Relaxed structures from a DFT study of a recoiling Sb atom in GaSb (F-43m); bonded to 4 Ga, 144-atom cell at 0 K, 68° from pointing at a bonded neighbour, on a line that passes 2.3 Å from the Ga atom 4.5 Å ahead

They can include metastable forms, forms that only their symmetry keeps from distorting, and reference structures, such as a clean host or a free molecule. Many lattices were held, and may come from another functional. Learned potentials proposed many of the starting structures, and made any amorphous part.

A supercell after a recoil (72 Ga and 72 Sb atoms), relaxed in r2SCAN:
144
Lattice="12.2667 -9.2 -9.2 12.2667 -9.2 9.2 -12.2667 -9.2 9.2" pbc="T T T"
Ga 9.318 -9.158 -6.208
Sb 7.799 -10.686 -4.657
Sb 13.94 -10.731 -4.677
Sb 16.962 -13.727 -4.624
Ga 6.261 -15.279 -3.108
Ga 18.528 -15.255 -3.119
Ga 9.318 -12.231 -3.125
Ga 6.262 -9.159 -3.117
Ga 15.497 -12.122 -3.025
Sb 4.723 -16.813 -1.581
Sb 7.797 -13.757 -1.574
Sb 13.939 -13.775 -1.634
Sb 4.731 -10.675 -1.566
Sb 10.836 -10.689 -1.588
Sb 7.789 -7.617 -1.584
Sb 4.727 -4.564 -1.583
Ga 9.325 -15.305 -0.051
Ga 15.454 -15.283 -0.053
Ga 12.347 -12.308 -0.135
Ga 0.122 -12.221 -0.067
Ga 3.191 -15.279 -0.05
Ga 6.266 -12.216 -0.05
Ga 3.195 -9.14 -0.047
Ga 9.322 -9.141 -0.046
Ga 0.129 -6.092 -0.046
Ga 6.264 -6.084 -0.04
Ga 3.203 -3.028 -0.045
Sb 1.667 -16.831 1.477
Sb 7.803 -16.842 1.48
Sb 13.931 -16.829 1.478
Sb 20.06 -16.827 1.466
Sb -1.397 -13.753 1.478
Sb 10.845 -13.766 1.489
Sb 17.037 -13.772 1.457
Sb 4.736 -13.748 1.477
Sb 1.657 -10.684 1.463
Sb 7.791 -10.677 1.483
Sb -1.405 -7.629 1.478
Sb 4.725 -7.616 1.49
Sb 1.663 -4.558 1.481
Sb -1.406 -1.481 1.467
Sb 13.839 -10.908 1.572
Ga 6.265 -21.429 3.048
Ga 18.523 -21.406 3.015
Ga 3.193 -18.366 3.008
Ga 9.321 -18.38 3.026
Ga 15.456 -18.359 3.018
Ga 0.135 -15.291 3.002
Ga 6.268 -15.296 2.995
Ga 12.399 -15.3 3.009
Ga 18.529 -15.303 3.01
Ga -2.92 -12.226 3.017
Ga 3.197 -12.204 2.991
Ga 9.312 -12.22 3.015
Ga 0.131 -9.156 3.005
Ga 6.26 -9.144 3.021
Ga -2.931 -6.092 3.014
Ga 3.203 -6.079 3.027
Ga 0.118 -3.022 2.993
Ga 15.541 -12.315 3.06
Sb 13.923 -19.897 4.539
Sb -1.432 -16.809 4.523
Sb 4.766 -16.849 4.516
Sb 10.863 -16.829 4.537
Sb 16.995 -16.832 4.547
Sb -4.479 -13.752 4.532
Sb 7.788 -13.761 4.539
Sb 1.657 -13.729 4.524
Sb -1.399 -10.682 4.542
Sb 4.726 -10.686 4.541
Sb 1.661 -7.63 4.538
Sb -1.407 -4.552 4.54
Sb 17.008 -22.9 4.597
Sb 7.762 -19.863 4.581
Sb 13.918 -13.772 4.566
Sb 10.805 -10.718 4.612
Sb -4.459 -7.615 4.565
Sb 7.789 -7.608 4.552
Ga 0.07 -18.435 5.981
Ga 3.275 -15.244 5.98
Ga 9.301 -21.426 6.081
Ga 15.452 -21.392 6.114
Ga 12.389 -18.363 6.075
Ga -2.961 -15.282 6.071
Ga 9.347 -15.277 6.065
Ga 15.463 -15.307 6.09
Ga -6.003 -12.234 6.086
Ga 0.13 -12.206 6.077
Ga 6.261 -12.218 6.069
Ga 12.398 -12.225 6.106
Ga -2.931 -9.161 6.092
Ga 3.193 -9.154 6.08
Ga 9.293 -9.145 6.11
Ga 0.123 -6.101 6.064
Ga 6.161 -18.39 6.182
Ga 4.949 -20.114 7.383
Sb 1.559 -16.73 7.377
Sb 13.92 -22.963 7.609
Sb 7.767 -22.926 7.647
Sb 10.851 -19.892 7.608
Sb 7.821 -16.83 7.562
Sb 13.918 -16.829 7.614
Sb 10.861 -13.757 7.626
Sb -1.463 -13.703 7.583
Sb 4.727 -13.742 7.612
Sb -4.493 -10.675 7.614
Sb 1.662 -10.687 7.62
Sb 7.769 -10.689 7.628
Sb 13.936 -10.689 7.627
Sb -1.402 -7.624 7.614
Sb 4.722 -7.609 7.603
Ga 9.325 -24.476 9.139
Ga 6.165 -21.314 9.106
Ga 9.324 -18.348 9.141
Ga 0.078 -15.245 9.073
Ga 6.356 -15.24 9.064
Ga 9.327 -12.21 9.144
Ga -12.139 -9.147 9.139
Ga 6.239 -9.143 9.142
Ga -2.971 -12.199 9.153
Ga 3.187 -12.218 9.155
Ga -6.021 -9.152 9.152
Ga 0.124 -9.157 9.151
Sb 2.386 -17.54 9.945
Sb 7.824 -19.927 10.659
Sb -1.373 -16.843 10.672
Sb -4.47 -13.751 10.695
Sb 1.669 -13.784 10.663
Sb 7.807 -13.736 10.693
Sb -7.527 -10.702 10.688
Sb -1.406 -10.698 10.678
Sb 4.72 -10.682 10.68
Sb 4.955 -16.733 10.766
Ga -2.921 -15.301 12.206
Ga 0.131 -12.241 12.204
Ga 0.08 -18.438 12.266
Ga 6.356 -18.438 12.258
Ga 3.261 -15.248 12.25
Sb 1.679 -16.845 13.712
Sb -1.412 -13.752 13.746
Sb 4.733 -19.893 13.759
Ga 3.193 -18.35 15.289
Ga 0.136 -15.3 15.252
Sb -1.405 -16.816 16.807

A supercell after a recoil (72 Ga and 72 Sb atoms), relaxed in r2SCAN:
144
Lattice="12.2667 -9.2 -9.2 12.2667 -9.2 9.2 -12.2667 -9.2 9.2" pbc="T T T"
Sb 10.793 -10.659 -7.593
Ga 12.377 -12.153 -6.076
Ga 9.273 -9.114 -6.059
Sb 10.894 -13.65 -4.455
Sb 16.902 -13.711 -4.517
Sb 7.748 -10.662 -4.527
Sb 13.879 -10.651 -4.514
Ga 12.378 -15.268 -2.954
Ga 6.171 -15.227 -2.982
Ga 18.461 -15.244 -3.013
Ga 9.289 -12.151 -2.958
Ga 6.204 -9.129 -3
Ga 15.427 -12.115 -2.923
Sb 4.673 -16.808 -1.465
Sb 10.793 -16.787 -1.461
Sb 16.94 -16.789 -1.468
Sb 7.752 -13.723 -1.466
Sb 13.879 -13.707 -1.454
Sb 4.674 -10.686 -1.494
Sb 10.856 -10.646 -1.454
Sb 7.745 -7.607 -1.464
Sb 4.663 -4.553 -1.455
Ga 3.141 -9.153 0.043
Ga 0.11 -6.051 0.045
Ga 0.054 -18.325 0.064
Ga 6.205 -18.347 0.065
Ga 12.322 -18.327 0.072
Ga 18.474 -18.328 0.054
Ga 3.132 -15.275 0.067
Ga 9.274 -15.252 0.083
Ga 15.409 -15.245 0.066
Ga 0.083 -12.228 0.059
Ga 6.204 -12.194 0.063
Ga 12.418 -12.131 0.129
Ga 9.301 -9.132 0.063
Ga 6.21 -6.08 0.07
Ga 3.145 -2.987 0.063
Sb 4.672 -19.866 1.608
Sb 10.807 -19.88 1.601
Sb 16.937 -19.859 1.588
Sb 1.596 -16.808 1.599
Sb 7.731 -16.804 1.589
Sb 13.863 -16.792 1.59
Sb 20.001 -16.801 1.594
Sb -1.479 -13.748 1.574
Sb 4.669 -13.73 1.587
Sb 10.821 -13.703 1.587
Sb 16.93 -13.731 1.626
Sb 1.607 -10.677 1.581
Sb 7.743 -10.659 1.588
Sb -1.422 -7.597 1.588
Sb 4.657 -7.607 1.583
Sb 1.615 -4.524 1.6
Ga 15.259 -12.212 3.036
Ga 12.347 -21.436 3.114
Ga 9.24 -18.361 3.128
Ga 3.14 -18.329 3.148
Ga 15.4 -18.324 3.122
Ga 0.043 -15.278 3.119
Ga 6.193 -15.269 3.119
Ga 12.312 -15.271 3.121
Ga 18.459 -15.273 3.123
Ga 3.132 -12.208 3.129
Ga 9.277 -12.193 3.126
Ga 0.105 -9.14 3.141
Ga 6.206 -9.12 3.112
Ga 3.15 -6.06 3.131
Ga 6.198 -21.409 3.152
Ga 18.434 -21.376 3.17
Ga -2.952 -12.228 3.175
Ga -2.866 -5.97 3.221
Sb 16.91 -22.982 4.613
Sb 10.787 -22.944 4.645
Sb 13.875 -19.883 4.638
Sb 10.781 -16.818 4.644
Sb 1.577 -13.741 4.635
Sb 7.73 -13.728 4.647
Sb 4.658 -10.642 4.64
Sb 10.826 -10.649 4.625
Sb 7.69 -19.837 4.693
Sb -1.449 -16.81 4.687
Sb 4.664 -16.767 4.659
Sb 16.938 -16.803 4.665
Sb 13.846 -13.756 4.659
Sb -4.536 -13.748 4.664
Sb -1.423 -10.677 4.674
Sb -4.529 -7.613 4.728
Sb 1.614 -7.588 4.67
Sb 7.73 -7.586 4.651
Ga 12.342 -24.477 6.158
Ga 9.222 -21.428 6.167
Ga 15.399 -21.421 6.173
Ga 12.347 -18.333 6.161
Ga 2.989 -15.364 6.18
Ga -2.99 -15.271 6.197
Ga 15.398 -15.266 6.187
Ga 9.31 -15.219 6.172
Ga -6.055 -12.237 6.224
Ga 0.081 -12.228 6.215
Ga 6.212 -12.163 6.154
Ga 12.349 -12.173 6.167
Ga -2.952 -9.192 6.23
Ga 3.14 -9.127 6.208
Ga 9.29 -9.12 6.16
Ga 6.034 -18.374 6.278
Ga 0.15 -18.265 6.258
Ga 4.836 -20.076 7.519
Sb 7.735 -16.793 7.649
Sb 4.503 -13.624 7.574
Sb 10.803 -25.989 7.717
Sb 13.874 -22.956 7.71
Sb 10.846 -19.931 7.66
Sb 13.876 -16.817 7.715
Sb -1.439 -13.774 7.74
Sb 10.845 -13.719 7.714
Sb -4.526 -10.694 7.743
Sb 1.585 -10.651 7.735
Sb 7.741 -10.651 7.704
Sb 13.857 -10.657 7.743
Sb 7.685 -22.899 7.757
Sb 1.83 -17.002 7.877
Ga 5.992 -15.146 9.055
Ga 9.24 -24.463 9.235
Ga 6.036 -21.318 9.219
Ga 9.346 -18.401 9.195
Ga 0.159 -15.38 9.154
Ga 9.317 -12.167 9.2
Ga -2.972 -12.236 9.27
Ga 3.083 -12.178 9.301
Sb 4.423 -17.098 10.502
Sb 1.832 -19.71 10.601
Sb 7.739 -19.954 10.8
Sb -1.412 -16.817 10.778
Sb 7.377 -16.737 10.833
Sb 1.592 -13.797 10.773
Sb -4.531 -13.741 10.807
Sb 7.736 -13.664 10.784
Ga 0.158 -18.434 12.219
Ga 3.195 -15.372 12.227
Ga -2.973 -15.299 12.297
Ga 6.033 -18.547 12.449
Sb 1.591 -16.819 13.803
Sb 4.511 -20.011 13.961
Ga 3.089 -18.292 15.413
